Simulation summary

Calculations on Al at the Ru(0001)/N-terminated WC-type TaN(0001) coincidence interface (one solute atom per 1.01 nm², with TaN strained 2.2% and 2.2% to fit a 16:13 surface-cell match at 13.9° rotation) with RPBE (remark: the same calculation in r2SCAN missed its lab check; an idealized interface, with no sites tried inside the TaN; the fracture surfaces are metastable) yield a Rice-Wang change in the work of separation per solute atom (negative if embrittling) (solute on the TaN fracture surface) of 0.09 eV.
With r²SCAN, we obtain for interstitial K in HfZrO4 in P21 (an ordered alloy) (remark: this charge state isn't settled) a distance from the K atom to its nearest neighbour, O (charge -1) of 2.27 Å, a distance from the K atom to its nearest neighbour, O (charge -4) of 2.23 Å and a distance from the K atom to its nearest neighbour, O (charge -5) of 2.23 Å.
With r2SCAN+rVV10, we obtain for bilayer α-In2Se3-type In2S3 with neither fourfold side at the interface, sliding from AbBcA BaCcB to AbBcA CbAaC stacking (biaxially strained by +2%, stacking written from the bottom layer up, anion sites capitalized) (remark: this method missed its lab check) a width of a shear domain wall (Frenkel-Kontorova model) of 3.16 nm.
Calculations on C2H4(ads) on (Al,Rh)-terminated RhAl(110) with AlCl(ads) already present at 5.9 nm⁻² (in-plane cell area 1.01 nm²) with optB88-vdW//rev-vdW-DF2 (remark: the same calculation in rev-vdW-DF2 missed its lab check on clean surfaces) yield an adsorption energy (negative if bound) of -0.56 eV and a change in adsorption energy from the clean surface (positive if weaker) of 0.47 eV.
Calculations on the Ga_Zr–Sc_Zr center in monoclinic ZrO2 in #14 (charge -1, spin 1/2, about C1 symmetry, nucleus: Zr with 7 O at 2.05 to 2.27 Å, 3.68 Å from the atom with the most spin) with HSE06 (remark: this charge is never the stable one; the isotropic part is numerically unsure by about 3 MHz; the isotropic part lacks core polarization) yield a principal ⁹¹Zr hyperfine value (smallest in size) of 0.51 MHz, a principal ⁹¹Zr hyperfine value (middle in size) of 0.84 MHz and a principal ⁹¹Zr hyperfine value (largest in size) of 0.92 MHz.
Calculations on the Sc_Mg–V_Mg center in B1 MgO (charge +1, spin 1, about C2v symmetry, nucleus: Sc with 6 O at 2.04 to 2.18 Å, part of the defect, 4.6 Å from the atom with the most spin) with PBEsol on HSE06 geometries (remark: not checked against measurements; HSE06, which gave the structure, may spread the hole too far) yield a quadrupole coupling eQVzz/h of ⁴⁵Sc of 7.89 MHz.
Calculations on Br on O's site in α-quartz GeO2 in P3121 (with the pure elements as reservoirs) with rev-vdW-DF2 with HSE06 band edges (remark: not converged with the cell's size; not checked against measurements) yield a formation energy with Fermi level in mid gap of 2.37 eV and a most stable charge with Fermi level in mid gap of 1 e.
With transition-state theory on PBEsol, we obtain for a single copper adatom on Mo(110) whose surface layer is a quarter Au (remark: not checked against measurements; the added element's arrangement is assumed; the prefactor is assumed, and may be tenfold off) a rate per path of exchange with a surface atom (25 °C) of 480 s⁻¹, a rate per path of exchange with a surface atom (100 °C) of 65000 s⁻¹, a rate per path of exchange with a surface atom (250 °C) of 1.9e+07 s⁻¹ and a rate per path of exchange with a surface atom (400 °C) of 4.7e+08 s⁻¹.
With ωB97M-V/SMD//B3LYP-D4, we obtain for the second transition state in the aqueous cleavage of the Ge-O bond of Ge(GeH3)3-OGeH3 (a cluster model of germanium's native oxide) by acid hydrolysis with H3O⁺ (3 further explicit waters, etchant at 1 mol/L, associative path; at this point: Ge-O breaks and H transfer) a Ge-O Wiberg bond order (bond to the leaving group) of 0.09, an intrinsic atomic orbital charge on the central Ge of 0.40 e and an intrinsic atomic orbital charge on the leaving O of -0.84 e.
Calculations on the recoil ejection of HfCl from the surface of initially bare monoclinic HfO2(-111), then modified (O replaced by 2 Cl: 1.5 per nm²) (kick along the outward normal to the group HfCl as a whole with ligands that it shared with its neighbours, which has 6 Hf-O, 1 Hf-Cl and 1 Cl-Hf bonds to the surface and whose Hf lies 2.49 Å below the highest atom, 1.31 nm² cell at 0 K) with HSE06 on r2SCAN geometries (remark: not checked against measurements) yield a frozen-atom removal energy (to take neutral HfCl far away with every atom frozen) of 21.57 eV.
Calculations on the C_O–F_O center in alpha-Al2O3 (charge state 0, total spin 1/2, approximate point group C1) with r2SCAN on HSE06 geometries yield a net spin on all the Al atoms of 0.10 electrons, a net spin on all the C atoms of 0.74 electrons, a net spin on all the F atoms of 0.00 electrons and a net spin on all the O atoms of 0.17 electrons.
Calculations on ZnS in #186 (wurtzite-type, stretched along [0001] with transverse and shear stresses relaxed to zero) with HSE06 on r2SCAN geometries (remark: on a coarse k-mesh that may miss the band edges) yield a band gap (at r2SCAN's highest stress) of 2.38 eV.
With r²SCAN, we obtain for the point defect Sc_Al in ordered In0.25Al0.75As in #215 (alloy with an ordered atomic arrangement) a distance from the Sc atom to its nearest neighbour, As (charge 0) of 2.62 Å and a displacement of the Sc atom from the lattice site (charge 0) of 0.01 Å.
With transition-state theory on RPBE with r2SCAN+rVV10's prefactor, we obtain for an isolated Ni adatom on Ag(111) under 1.5% biaxial tensile strain (remark: not checked against measurements; only a scale, as the barrier is under 3 kT) a rate per path of hopping in the easiest direction (25 °C) of 3.1e+11 s⁻¹, a rate per path of hopping in the easiest direction (100 °C) of 4.6e+11 s⁻¹, a rate per path of hopping in the easiest direction (250 °C) of 7e+11 s⁻¹ and a rate per path of hopping in the easiest direction (400 °C) of 9e+11 s⁻¹.
Calculations on an O atom (bonded to 3 In and 1 Zn; 3.23 Å from the defect) at an O vacancy (charge +2; the missing O was bonded to 3 In; nearest metals In at 1.9 Å, In at 2.2 Å, In at 2.5 Å, In at 3.0 Å and In at 3.2 Å) in amorphous indium zinc oxide with an atomic In:Zn ratio of 2:1 with LAK on r2SCAN geometries (remark: such values missed their lab check; a learned potential made the glass) yield a quadrupole coupling C_Q of ¹⁷O of -3.53 MHz.
Calculations on the gas-phase protolysis Ru(OH)Cl(CO)3 + H2O → Ru(OH)2(CO)3 + HCl with PW6B95-D3(BJ)//ωB97X-D3(BJ) (remark: the same calculation in ωB97M-V missed its lab check on transition metals' reaction enthalpies) yield a reaction enthalpy at 298 K of 88.8 kJ/mol.